Simulation summary

Pd4Pt5Ga4 (space group I4/m) was studied in r2SCAN (remark: metallic, and in good metals electrons carry most of the heat), where its K/G equals 4.18, its longitudinal sound velocity vL equals 4.22 km/s, its shear sound velocity equals 1.80 km/s, its mean sound velocity vm equals 2.03 km/s, its Debye temperature TD equals 246 K and its minimum lattice thermal conductivity equals 0.72 W m-1 K-1.
Within r2SCAN, TiTa3Nb2 (space group Cmmm) (remark: metallic, and in good metals electrons carry most of the heat) is found to have a K/G of 3.93, a longitudinal sound velocity vL of 4.35 km/s, a shear sound velocity of 1.89 km/s, a mean sound velocity vm of 2.14 km/s, a Debye temperature TD of 243 K and a minimum lattice thermal conductivity of 0.66 W m-1 K-1.
Within r2SCAN, La2Ir2CuSi3 (space group Amm2) (remark: metallic, and in good metals electrons carry most of the heat) is found to have a K/G of 1.60, a longitudinal sound velocity vL of 5.18 km/s, a shear sound velocity of 3.03 km/s, a mean sound velocity vm of 3.36 km/s, a Debye temperature TD of 376 K and a minimum lattice thermal conductivity of 0.88 W m-1 K-1.
Ti4IrZn (space group P4/mmm) was studied in r2SCAN (remark: metallic, and in good metals electrons carry most of the heat), where its K/G equals 1.89, its longitudinal sound velocity vL equals 5.70 km/s, its shear sound velocity equals 3.18 km/s, its mean sound velocity vm equals 3.54 km/s, its Debye temperature TD equals 421 K and its minimum lattice thermal conductivity equals 1.1 W m-1 K-1.
Within r2SCAN, HfRhAs (space group Pnma) (remark: metallic, and in good metals electrons carry most of the heat) is found to have a K/G of 2.29, a longitudinal sound velocity vL of 5.04 km/s, a shear sound velocity of 2.65 km/s, a mean sound velocity vm of 2.96 km/s, a Debye temperature TD of 349 K and a minimum lattice thermal conductivity of 0.90 W m-1 K-1.
Sr3Nb4O12 (space group Im-3) was studied in r2SCAN (remark: metallic, and in good metals electrons carry most of the heat), where its K/G equals 1.76, its longitudinal sound velocity vL equals 7.78 km/s, its shear sound velocity equals 4.42 km/s, its mean sound velocity vm equals 4.92 km/s, its Debye temperature TD equals 616 K and its minimum lattice thermal conductivity equals 1.6 W m-1 K-1.
Within r2SCAN, BiAuO3 (space group Pbcm) is found to have a K/G of 2.49, a longitudinal sound velocity vL of 3.67 km/s, a shear sound velocity of 1.88 km/s, a mean sound velocity vm of 2.10 km/s, a Debye temperature TD of 255 K and a minimum lattice thermal conductivity of 0.68 W m-1 K-1.
SrCa2Ag4 (space group Immm) was studied in r2SCAN (remark: metallic, and in good metals electrons carry most of the heat), where its K/G equals 2.39, its longitudinal sound velocity vL equals 3.44 km/s, its shear sound velocity equals 1.78 km/s, its mean sound velocity vm equals 1.99 km/s, its Debye temperature TD equals 198 K and its minimum lattice thermal conductivity equals 0.43 W m-1 K-1.
TiNbS4 (space group C2/m) was studied in r2SCAN+rVV10 (remark: metallic, and in good metals electrons carry most of the heat), where its K/G equals 1.37, its longitudinal sound velocity vL equals 4.84 km/s, its shear sound velocity equals 2.95 km/s, its mean sound velocity vm equals 3.25 km/s, its Debye temperature TD equals 361 K and its minimum lattice thermal conductivity equals 0.83 W m-1 K-1.
La8CSe4S3 (space group R-3m) was studied in r2SCAN+rVV10 (remark: metallic, and in good metals electrons carry most of the heat), where its K/G equals 1.82, its longitudinal sound velocity vL equals 4.79 km/s, its shear sound velocity equals 2.70 km/s, its mean sound velocity vm equals 3.00 km/s, its Debye temperature TD equals 300 K and its minimum lattice thermal conductivity equals 0.64 W m-1 K-1.
Within r2SCAN, CaMg5In2 (space group Immm) (remark: metallic, and in good metals electrons carry most of the heat) is found to have a K/G of 1.81, a longitudinal sound velocity vL of 4.51 km/s, a shear sound velocity of 2.55 km/s, a mean sound velocity vm of 2.83 km/s, a Debye temperature TD of 290 K and a minimum lattice thermal conductivity of 0.63 W m-1 K-1.
CrTaMoO6 (space group C2/c) was studied in r2SCAN+U, where its K/G equals 2.55, its longitudinal sound velocity vL equals 6.97 km/s, its shear sound velocity equals 3.54 km/s, its mean sound velocity vm equals 3.96 km/s, its Debye temperature TD equals 531 K and its minimum lattice thermal conductivity equals 1.6 W m-1 K-1.
Within r2SCAN, Sr(PF6)F (space group P-1) is found to have a K/G of 2.52, a longitudinal sound velocity vL of 3.83 km/s, a shear sound velocity of 1.95 km/s, a mean sound velocity vm of 2.19 km/s, a Debye temperature TD of 276 K and a minimum lattice thermal conductivity of 0.78 W m-1 K-1.
Within r2SCAN, Sc6Mg5Sb (space group Cmmm) (remark: metallic, and in good metals electrons carry most of the heat) is found to have a K/G of 2.09, a longitudinal sound velocity vL of 5.40 km/s, a shear sound velocity of 2.92 km/s, a mean sound velocity vm of 3.26 km/s, a Debye temperature TD of 342 K and a minimum lattice thermal conductivity of 0.78 W m-1 K-1.
Within r2SCAN, SrNi4In (space group F-43m) (remark: metallic, and in good metals electrons carry most of the heat) is found to have a K/G of 2.76, a longitudinal sound velocity vL of 4.57 km/s, a shear sound velocity of 2.26 km/s, a mean sound velocity vm of 2.54 km/s, a Debye temperature TD of 306 K and a minimum lattice thermal conductivity of 0.83 W m-1 K-1.
Within r2SCAN+U, Sr3Mn2O8 (space group R-3m) is found to have a K/G of 2.28, a longitudinal sound velocity vL of 5.57 km/s, a shear sound velocity of 2.93 km/s, a mean sound velocity vm of 3.28 km/s, a Debye temperature TD of 408 K and a minimum lattice thermal conductivity of 1.1 W m-1 K-1.
Within r2SCAN+rVV10, NiAl2Se4 (space group R-3m) is found to have a K/G of 1.77, a longitudinal sound velocity vL of 3.89 km/s, a shear sound velocity of 2.21 km/s, a mean sound velocity vm of 2.46 km/s, a Debye temperature TD of 259 K and a minimum lattice thermal conductivity of 0.58 W m-1 K-1.
InAl3(BO3)4 (space group R32) was studied in r2SCAN, where its K/G equals 1.90, its longitudinal sound velocity vL equals 9.35 km/s, its shear sound velocity equals 5.20 km/s, its mean sound velocity vm equals 5.79 km/s, its Debye temperature TD equals 835 K and its minimum lattice thermal conductivity equals 2.6 W m-1 K-1.
VRuRhZn (space group F-43m) was studied in r2SCAN, where its K/G equals 2.25, its longitudinal sound velocity vL equals 6.22 km/s, its shear sound velocity equals 3.29 km/s, its mean sound velocity vm equals 3.68 km/s, its Debye temperature TD equals 463 K and its minimum lattice thermal conductivity equals 1.3 W m-1 K-1.
HfNb2Ga (space group Cmcm) was studied in r2SCAN (remark: metallic, and in good metals electrons carry most of the heat), where its K/G equals 2.57, its longitudinal sound velocity vL equals 4.83 km/s, its shear sound velocity equals 2.45 km/s, its mean sound velocity vm equals 2.74 km/s, its Debye temperature TD equals 309 K and its minimum lattice thermal conductivity equals 0.78 W m-1 K-1.
Bi2Cu(SeO3)4 (space group P21/c) was studied in r2SCAN, where its K/G equals 2.03, its longitudinal sound velocity vL equals 3.49 km/s, its shear sound velocity equals 1.91 km/s, its mean sound velocity vm equals 2.13 km/s, its Debye temperature TD equals 253 K and its minimum lattice thermal conductivity equals 0.65 W m-1 K-1.
Within r2SCAN, Sc3MgO (space group Cmmm) (remark: metallic, and in good metals electrons carry most of the heat) is found to have a K/G of 1.49, a longitudinal sound velocity vL of 7.07 km/s, a shear sound velocity of 4.21 km/s, a mean sound velocity vm of 4.66 km/s, a Debye temperature TD of 527 K and a minimum lattice thermal conductivity of 1.2 W m-1 K-1.
Pd8SbAs2 (space group C2/m) was studied in r2SCAN (remark: metallic, and in good metals electrons carry most of the heat), where its K/G equals 4.57, its longitudinal sound velocity vL equals 4.23 km/s, its shear sound velocity equals 1.74 km/s, its mean sound velocity vm equals 1.97 km/s, its Debye temperature TD equals 233 K and its minimum lattice thermal conductivity equals 0.68 W m-1 K-1.
Ba4Ga6O12S (space group I-43m) was studied in r2SCAN, where its K/G equals 2.98, its longitudinal sound velocity vL equals 5.12 km/s, its shear sound velocity equals 2.47 km/s, its mean sound velocity vm equals 2.77 km/s, its Debye temperature TD equals 304 K and its minimum lattice thermal conductivity equals 0.76 W m-1 K-1.
Within r2SCAN+U, NiCoF4 (space group Cmmm) is found to have a K/G of 3.39, a longitudinal sound velocity vL of 5.98 km/s, a shear sound velocity of 2.75 km/s, a mean sound velocity vm of 3.10 km/s, a Debye temperature TD of 410 K and a minimum lattice thermal conductivity of 1.3 W m-1 K-1.
CaGa2S4 (calcium thiogallate) (space group Cccm) was studied in r2SCAN, where its K/G equals 1.66, its longitudinal sound velocity vL equals 4.89 km/s, its shear sound velocity equals 2.82 km/s, its mean sound velocity vm equals 3.13 km/s, its Debye temperature TD equals 332 K and its minimum lattice thermal conductivity equals 0.74 W m-1 K-1.
Within r2SCAN, VIr2Zn (space group P4/mmm) (remark: metallic, and in good metals electrons carry most of the heat) is found to have a K/G of 2.31, a longitudinal sound velocity vL of 5.07 km/s, a shear sound velocity of 2.65 km/s, a mean sound velocity vm of 2.97 km/s, a Debye temperature TD of 369 K and a minimum lattice thermal conductivity of 1.0 W m-1 K-1.
C12H13N3S (space group P-1) was studied in r2SCAN+rVV10, where its K/G equals 3.18, its longitudinal sound velocity vL equals 3.51 km/s, its shear sound velocity equals 1.65 km/s, its mean sound velocity vm equals 1.86 km/s, its Debye temperature TD equals 262 K and its minimum lattice thermal conductivity equals 0.85 W m-1 K-1.
Within r2SCAN, FePt4 (space group C2) (remark: metallic, and in good metals electrons carry most of the heat) is found to have a K/G of 3.38, a longitudinal sound velocity vL of 4.29 km/s, a shear sound velocity of 1.98 km/s, a mean sound velocity vm of 2.23 km/s, a Debye temperature TD of 269 K and a minimum lattice thermal conductivity of 0.76 W m-1 K-1.
LaWGe3 (space group P63/mmc) was studied in r2SCAN (remark: metallic, and in good metals electrons carry most of the heat), where its K/G equals 1.57, its longitudinal sound velocity vL equals 4.98 km/s, its shear sound velocity equals 2.92 km/s, its mean sound velocity vm equals 3.24 km/s, its Debye temperature TD equals 357 K and its minimum lattice thermal conductivity equals 0.82 W m-1 K-1.
Within r2SCAN, WCr4Ga (space group F-43m) (remark: metallic, and in good metals electrons carry most of the heat) is found to have a K/G of 2.32, a longitudinal sound velocity vL of 6.25 km/s, a shear sound velocity of 3.27 km/s, a mean sound velocity vm of 3.66 km/s, a Debye temperature TD of 468 K and a minimum lattice thermal conductivity of 1.3 W m-1 K-1.
VCr2Ga2 (space group C2/m) was studied in r2SCAN (remark: metallic, and in good metals electrons carry most of the heat), where its K/G equals 1.32, its longitudinal sound velocity vL equals 5.59 km/s, its shear sound velocity equals 3.44 km/s, its mean sound velocity vm equals 3.79 km/s, its Debye temperature TD equals 463 K and its minimum lattice thermal conductivity equals 1.2 W m-1 K-1.